Calculated properties

With DFT-r2SCAN, we obtain for Y3AsSe2 [C2/m] a calculated band gap E_g of 0.0 eV.